Calculated properties

r2SCAN meta-GGA predicts that a neutral rhodium-site vacancy in hexagonal V2RhC in P63/mmc (in the rhodium-rich limit) has a formation energy of the unrelaxed defect of 3.25 eV and a change in net magnetic moment of 0.0 μ_B.
r2SCAN meta-GGA gives the (130) orthorhombic BiTi8O7 surface in Cmmm (Bi termination above O) an E_vac − E_F of 4.0 eV.
r2SCAN meta-GGA gives the (001) β-AgCuPO4 surface (Ag termination above O) a site-projected magnetic moment of the outermost Cu atoms of 0.68 μ_B.
r²SCAN+U gives the (100) monoclinic K2NiZr2F12·6H2O surface in P21/c (F termination above H, from the bulk band edges) an ionization potential (IP) of 7.0 eV.
r2SCAN meta-GGA gives the (11-20) trigonal CaSiTeO6 surface in P312 (O termination above O and O) an occupied surface-state energy relative to the VBM of 1.19 eV, a depth of empty surface states below the conduction band minimum of 0.91 eV and a mean tensile surface stress (τ_11 + τ_22)/2 of 1.1 N/m.
r²SCAN+rVV10 gives the (100) surface of CdTlSb in Pnma (ending in Tl over Cd) a mean tensile surface stress (τ_11 + τ_22)/2 of 0.8 N/m.
r²SCAN with HSE06 band edges predicts that hydrogen in an interstitial position in cubic Ga3AlN4 in P-43m (optimal growth conditions for forming the defect) has an energy of formation for net charge +1 with the electron chemical potential at the VBM of 0.06 eV and an energy of formation for net charge -1 with the electron chemical potential at the VBM of 5.66 eV.
r2SCAN meta-GGA predicts that the (10-1) monoclinic LaPt2Ge2 surface in P21/c (Pt termination above La (out of LaGe) and Ge and, on the other side, Ge (out of LaGe) termination above 2 Pt, Pt, LaGe, Ge, Ge, LaGe, Pt, 2 Pt, Pt, LaGe and Ge) has an averaged surface energy E_surf of 1.25 J/m^2 and a mean tensile surface stress averaged over in-plane directions of 0.7 N/m.
HSE06 hybrid DFT predicts that the (010) monoclinic Gd2W4O15 surface in P21/c (half a layer of O termination above O, O, W, O, half a layer of O and W, from the bulk band edges) has an ionization potential (IP) of 10.0 eV.
r2SCAN meta-GGA predicts that the (114) tetragonal La12MgIn3 surface in P4/mmm (La12MgIn3 termination above La12MgIn3) has a mean tensile surface stress (τ_11 + τ_22)/2 of 0.5 N/m.
r²SCAN with HSE06 band edges predicts that N vacancy in Mg3WN4 in Pmn21 (site 2a at 0 0.14 0.6) (remark: further charges may be stable) has a free-to-bound emission linewidth at 300 K (hole capture in charge state 0) of 0.52 eV.
r²SCAN with HSE06 band edges gives N on O's site in La3YO6 in R-3 (site 18f at 0.03 0.21 0.41) a PL band width W(300 K) for electron capture by the 0 state of 0.60 eV.
r²SCAN with HSE06 band edges predicts that hydrogen in an interstitial position in trigonal MgZnSeS in P3m1 (optimal growth conditions for forming the defect) has a defect formation energy E^f for a mid-gap Fermi level of 1.40 eV.
r²SCAN on a learned potential's paths predicts that migration of the zinc interstitial in tetragonal Zn2GeSiN4 in I-4 (ion charge: 2, path: the easiest that leads in all three directions) has an energy barrier for 3D migration of 0.99 eV.
r2SCAN meta-GGA predicts that titanium on the hafnium site neighboring gallium on the hafnium site in monoclinic hafnium zirconate in Pc (ordered alloy phase) (remark: the host may rearrange around Ga_Hf–Ti_Hf(+2); the host may rearrange around Ga_Hf(+1)) has a binding energy E_b (isolated defects minus complex) for (Ga(Hf)–Ti(Hf))^•• formed from Ga(Hf)^• + Ti(Hf)^• of 0.10 eV.
r²SCAN+rVV10 with HSE06 band edges predicts that a sulfur-on-selenium antisite in tetragonal Sr4Se3S in P4/mmm (2g position, fractional coordinates 0, 0, 0.25, growth environment where the defect forms most readily) has a defect formation energy E^f for a mid-gap Fermi level of 0.04 eV.
r2SCAN meta-GGA predicts that a configurationally random alloy of Y0.375Bi0.625VO4 in I41/amd has an alloy mixing energy E_mix of 2.9 meV atom⁻¹, an interaction parameter of mixing Ω_mix of 0.074 eV per shared site, a mass per unit volume of 5.54 g cm⁻³ and a volume expansion relative to Vegard's rule of 0.0 %.
r²SCAN with HSE06 band edges gives cerium on the hafnium site in cubic trihafnium tetranitride in I-43d (at the chemical potentials of the host's decomposition phases) a defect formation energy E^f for a mid-gap Fermi level of 2.24 eV.
HSE06 hybrid DFT predicts that the (1-11) surface of In2CrTiF8 in P-1 (ending in half a plane of In2F2 over F, F, F, CrTi, F, F, F and In2F2, from the bulk band edges) has an electron affinity (EA) of 2.6 eV.
r2SCAN meta-GGA predicts that the (10-11) hexagonal HfAuGa surface in P-6m2 (Ga termination above Hf) has an E_vac − E_F of 4.3 eV.
HSE06 hybrid DFT gives the (01-12) rhombohedral AgRuO3 surface in R-3 (O termination above Ru, from the bulk band edges) an ionization potential (IP) of 6.6 eV.
r²SCAN+rVV10 with HSE06 band edges gives a magnesium-on-zinc antisite in rhombohedral MgZnSe2 in R3m (optimal growth conditions for forming the defect) an energy of formation for net charge 0 with the electron chemical potential at the VBM of -0.01 eV.
r²SCAN+rVV10 predicts that the (210) cubic Cd8Te7Se surface in F-43m (half a layer of Te termination above Cd, from the bulk band edges) has an ionization potential (IP) of 6.0 eV.
HSE06 hybrid DFT gives the (001) monoclinic MgB2S4O16 surface in C2/c (O termination above SO, from the bulk band edges) an electron affinity (EA) of 2.1 eV.